First-principles data

According to r²SCAN+rVV10, K2Sm2USe6 [C2/m] has a number of electrons in occupied 4p states per Se atom of 4.7 and a Se 4p-band center vs. VBM (occupied states) of -2.21 eV.
According to r²SCAN, Ni8Ge2As [Immm, No. 71] has a number of electrons in occupied 4s states per As atom of 1.6, a centroid of the occupied As 4s PDOS (E_F = 0) of -12.91 eV, a number of electrons in occupied 4p states per As atom of 3.8 and a centroid of the occupied As 4p PDOS (E_F = 0) of -5.70 eV.
At the r²SCAN level, Hf2MnCo intermetallic [Fm-3m, No. 225] shows a number of electrons in occupied 5d states per Hf atom of 3.2, a centroid of the occupied Hf 5d PDOS (E_F = 0) of -2.28 eV, a number of electrons in occupied 3d states per Mn atom of 6.0, a centroid of the occupied Mn 3d PDOS (E_F = 0) of -1.18 eV, a number of electrons in occupied 3d states per Co atom of 7.8 and a centroid of the occupied Co 3d PDOS (E_F = 0) of -2.25 eV.
At the r²SCAN level, DyGa [Cmcm] shows a number of electrons in occupied 5d states per Dy atom of 1.9, a centroid of the occupied Dy 5d PDOS (E_F = 0) of -1.61 eV, a number of electrons in occupied 4s states per Ga atom of 1.1, a centroid of the occupied Ga 4s PDOS (E_F = 0) of -6.18 eV, a number of electrons in occupied 4p states per Ga atom of 2.4 and a centroid of the occupied Ga 4p PDOS (E_F = 0) of -1.82 eV.
According to r²SCAN, yttrium tantalum niobium germanide (Y2TaNbGe2) [P-4m2, No. 115] has a number of electrons in occupied 4d states per Y atom of 2.1, a centroid of the occupied Y 4d PDOS (E_F = 0) of -1.91 eV, a number of electrons in occupied 5d states per Ta atom of 3.9, a centroid of the occupied Ta 5d PDOS (E_F = 0) of -1.92 eV, a number of electrons in occupied 4d states per Nb atom of 4.3 and a centroid of the occupied Nb 4d PDOS (E_F = 0) of -1.93 eV.
According to r²SCAN, Sc2BiSe [R-3m] has a number of electrons in occupied 4p states per Se atom of 4.8 and a centroid of the occupied Se 4p PDOS (E_F = 0) of -5.17 eV.
According to r²SCAN, Y2Ir4GeSi3 [P-4m2, No. 115] has a number of electrons in occupied 4d states per Y atom of 2.1, a centroid of the occupied Y 4d PDOS (E_F = 0) of -2.96 eV, a number of electrons in occupied 5d states per Ir atom of 8.1, a centroid of the occupied Ir 5d PDOS (E_F = 0) of -3.45 eV, a number of electrons in occupied 4s states per Ge atom of 1.3 and a centroid of the occupied Ge 4s PDOS (E_F = 0) of -9.82 eV.
According to r²SCAN+U, tantalum niobium vanadium oxide (TaNbV2O6) [R3, No. 146] has a number of electrons in occupied 5d states per Ta atom of 2.5, a Ta 5d-band center vs. VBM (occupied states) of -6.94 eV, a number of electrons in occupied 4d states per Nb atom of 3.2, a Nb 4d-band center vs. VBM (occupied states) of -3.71 eV, a number of electrons in occupied 3d states per V atom of 3.5 and a V 3d-band center vs. VBM (occupied states) of -2.23 eV.
According to r²SCAN+rVV10, KPbScBr6 [P-31c] has a number of electrons in occupied 4p states per Br atom of 5.5 and a Br 4p-band center vs. VBM (occupied states) of -1.53 eV.
According to r²SCAN, rubidium copper germanide (Rb3CuGe4) [Pmmn, No. 59] has a number of electrons in occupied 4p states per Rb atom of 6.0, a Rb 4p-band center vs. VBM (occupied states) of -12.01 eV, a number of electrons in occupied 3d states per Cu atom of 9.8, a Cu 3d-band center vs. VBM (occupied states) of -2.26 eV, a number of electrons in occupied 4s states per Ge atom of 1.6 and a Ge 4s-band center vs. VBM (occupied states) of -7.04 eV.
According to r²SCAN, La2MgPt2 intermetallic [P4/mbm, No. 127] has a number of electrons in occupied 5d states per La atom of 2.3, a centroid of the occupied La 5d PDOS (E_F = 0) of -2.60 eV, a number of electrons in occupied 4f states per La atom of 0.2, a centroid of the occupied La 4f PDOS (E_F = 0) of -2.39 eV, a number of electrons in occupied 5d states per Pt atom of 9.0 and a centroid of the occupied Pt 5d PDOS (E_F = 0) of -3.35 eV.
At the r²SCAN level, vanadium chromium germanide (V5CrGe2) [P-4m2, No. 115] shows a number of electrons in occupied 3d states per V atom of 4.0, a centroid of the occupied V 3d PDOS (E_F = 0) of -1.56 eV, a number of electrons in occupied 3d states per Cr atom of 5.2, a centroid of the occupied Cr 3d PDOS (E_F = 0) of -1.78 eV, a number of electrons in occupied 4s states per Ge atom of 1.3 and a centroid of the occupied Ge 4s PDOS (E_F = 0) of -9.68 eV.
At the r²SCAN level, iron cobalt germanide (Fe2CoGe) [F-43m, No. 216] shows a number of electrons in occupied 4p states per Ge atom of 3.3 and a centroid of the occupied Ge 4p PDOS (E_F = 0) of -4.76 eV.
At the r²SCAN+U level, silver copper fluoride (Ag7CuF12) [P-1, No. 2] shows a number of electrons in occupied 4d states per Ag atom of 9.7, an Ag 4d-band center vs. VBM (occupied states) of -1.90 eV, a number of electrons in occupied 3d states per Cu atom of 9.1, a Cu 3d-band center vs. VBM (occupied states) of -3.58 eV, a number of electrons in occupied 2p states per F atom of 5.7 and a F 2p-band center vs. VBM (occupied states) of -4.00 eV.
At the r²SCAN+rVV10 level, C6H4BO2Br [C2/c, No. 15] shows a number of electrons in occupied 2p states per C atom of 2.8, a C 2p-band center vs. VBM (occupied states) of -4.90 eV, a number of electrons in occupied 1s states per H atom of 0.7, a H 1s-band center vs. VBM (occupied states) of -5.85 eV, a number of electrons in occupied 2p states per B atom of 1.2 and a B 2p-band center vs. VBM (occupied states) of -5.69 eV.
According to r²SCAN, Hf4SnC2Sb [P-6m2, No. 187] has a number of electrons in occupied 5d states per Hf atom of 3.0, a number of electrons in occupied 5s states per Sn atom of 1.4, a centroid of the occupied Sn 5s PDOS (E_F = 0) of -7.82 eV, a number of electrons in occupied 5p states per Sn atom of 2.8, a centroid of the occupied Sn 5p PDOS (E_F = 0) of -3.26 eV and a number of electrons in occupied 2p states per C atom of 3.3.
According to r²SCAN, Gd2Pt intermetallic [Pnma, No. 62] has a number of electrons in occupied 5d states per Gd atom of 2.1, a centroid of the occupied Gd 5d PDOS (E_F = 0) of -2.09 eV, a number of electrons in occupied 4f states per Gd atom of 7.0, a centroid of the occupied Gd 4f PDOS (E_F = 0) of -5.56 eV, a number of electrons in occupied 5d states per Pt atom of 8.9 and a centroid of the occupied Pt 5d PDOS (E_F = 0) of -3.61 eV.
At the r²SCAN level, Mg3VRh4 intermetallic [P4/mmm, No. 123] shows a number of electrons in occupied 3d states per V atom of 3.7, a centroid of the occupied V 3d PDOS (E_F = 0) of -2.68 eV, a number of electrons in occupied 4d states per Rh atom of 8.7 and a centroid of the occupied Rh 4d PDOS (E_F = 0) of -2.43 eV.
According to r²SCAN, lanthanum gold silicide (La8Au2Si) [C2/m, No. 12] has a number of electrons in occupied 3p states per Si atom of 2.8 and a centroid of the occupied Si 3p PDOS (E_F = 0) of -2.04 eV.
At the r²SCAN level, praseodymium rhodium silicide (Pr2Rh3Si) [R-3m, No. 166] shows a number of electrons in occupied 5d states per Pr atom of 2.2, a centroid of the occupied Pr 5d PDOS (E_F = 0) of -2.81 eV, a number of electrons in occupied 4d states per Rh atom of 8.4, a centroid of the occupied Rh 4d PDOS (E_F = 0) of -2.61 eV, a number of electrons in occupied 3p states per Si atom of 2.8 and a centroid of the occupied Si 3p PDOS (E_F = 0) of -3.56 eV.
At the r²SCAN level, Sr3Au2Al4 intermetallic [C2/m, No. 12] shows a number of electrons in occupied 5d states per Au atom of 9.6, a centroid of the occupied Au 5d PDOS (E_F = 0) of -5.27 eV, a number of electrons in occupied 3p states per Al atom of 2.7 and a centroid of the occupied Al 3p PDOS (E_F = 0) of -2.13 eV.
According to r²SCAN+rVV10, C28H36N2O4S2 [P-1, No. 2] has a number of electrons in occupied 2p states per N atom of 3.4, a N 2p-band center vs. VBM (occupied states) of -5.73 eV, a number of electrons in occupied 3p states per S atom of 3.7 and a S 3p-band center vs. VBM (occupied states) of -3.56 eV.
According to r²SCAN+U, potassium cobalt oxide (K2CoO3) [Cmcm, No. 63] has a number of electrons in occupied 3p states per K atom of 5.9, a K 3p-band center vs. VBM (occupied states) of -12.74 eV, a number of electrons in occupied 3d states per Co atom of 6.9, a Co 3d-band center vs. VBM (occupied states) of -4.06 eV, a number of electrons in occupied 2p states per O atom of 5.0 and an O 2p-band center vs. VBM (occupied states) of -2.32 eV.
At the r²SCAN+rVV10 level, C2H4F2O6Pb2S2 [C2/c] shows a number of electrons in occupied 2p states per C atom of 3.1, a C 2p-band center vs. VBM (occupied states) of -4.65 eV, a number of electrons in occupied 2p states per O atom of 4.8, an O 2p-band center vs. VBM (occupied states) of -2.91 eV, a number of electrons in occupied 3p states per S atom of 1.3 and a S 3p-band center vs. VBM (occupied states) of -6.09 eV.
At the r²SCAN+rVV10 level, K2TiTe2S [C2/c, No. 15] shows a number of electrons in occupied 5p states per Te atom of 4.8, a Te 5p-band center vs. VBM (occupied states) of -2.01 eV, a number of electrons in occupied 3p states per S atom of 4.9 and a S 3p-band center vs. VBM (occupied states) of -2.55 eV.
At the r²SCAN+rVV10 level, barium yttrium manganese selenide (BaYMnSe4) [P-1, No. 2] shows a number of electrons in occupied 5p states per Ba atom of 6.0, a Ba 5p-band center vs. VBM (occupied states) of -12.73 eV, a number of electrons in occupied 4d states per Y atom of 1.8, a number of electrons in occupied 3d states per Mn atom of 5.4, a Mn 3d-band center vs. VBM (occupied states) of -2.68 eV and a number of electrons in occupied 4p states per Se atom of 4.9.
At the r²SCAN level, CrPd9Zn2 [P4/mmm] shows a number of electrons in occupied 3d states per Cr atom of 4.8, a centroid of the occupied Cr 3d PDOS (E_F = 0) of -1.85 eV, a number of electrons in occupied 4d states per Pd atom of 9.4, a centroid of the occupied Pd 4d PDOS (E_F = 0) of -2.68 eV, a number of electrons in occupied 3d states per Zn atom of 10 and a centroid of the occupied Zn 3d PDOS (E_F = 0) of -6.98 eV.
At the r²SCAN+rVV10 level, rubidium sodium zirconium bromide (RbNaZrBr6) [P-31c, No. 163] shows a number of electrons in occupied 4p states per Rb atom of 6.0, a Rb 4p-band center vs. VBM (occupied states) of -8.87 eV, a number of electrons in occupied 4d states per Zr atom of 2.4, a number of electrons in occupied 4p states per Br atom of 5.5 and a Br 4p-band center vs. VBM (occupied states) of -1.10 eV.
At the r²SCAN level, PdAu3Ga3 intermetallic [C2/m, No. 12] shows a number of electrons in occupied 4p states per Ga atom of 2.1 and a centroid of the occupied Ga 4p PDOS (E_F = 0) of -3.89 eV.
According to r²SCAN, ordered Ca2Mg0.5Zn2.5 [P4/mmm, No. 123] has a number of electrons in occupied 3d states per Zn atom of 10 and a centroid of the occupied Zn 3d PDOS (E_F = 0) of -7.25 eV.
At the r²SCAN level, LaNi4Ga8 [I4/mmm] shows a number of electrons in occupied 4s states per Ga atom of 1.0, a centroid of the occupied Ga 4s PDOS (E_F = 0) of -6.99 eV, a number of electrons in occupied 4p states per Ga atom of 2.2 and a centroid of the occupied Ga 4p PDOS (E_F = 0) of -4.26 eV.
According to r²SCAN, GdGa3(BO3)4 [R32, No. 155] has a number of electrons in occupied 4p states per Ga atom of 0.8, a Ga 4p-band center vs. VBM (occupied states) of -4.49 eV, a number of electrons in occupied 2p states per B atom of 1.0, a B 2p-band center vs. VBM (occupied states) of -4.56 eV, a number of electrons in occupied 2p states per O atom of 4.9 and an O 2p-band center vs. VBM (occupied states) of -2.90 eV.